Simulation summary

pyrite-type platinum diarsenide, gap: HSE06, wavelength: 589, thickness: 500 by PBE with spin-orbit coupling, by independent particles and with the shift to HSE06's gap, at long wavelengths => zero-frequency IPA refractive index n(0) including spin–orbit interaction 4.72, long-wavelength birefringence in the independent-particle approximation with spin-orbit coupling 0.000
GaAl2AsSe3 (Cm), gap: HSE06, wavelength: 589, thickness: 500 by r2SCAN with spin-orbit coupling, by independent particles and with the shift to HSE06's gap, at long wavelengths => zero-frequency IPA refractive index n(0) including spin–orbit interaction 2.57, long-wavelength birefringence in the independent-particle approximation with spin-orbit coupling 0.025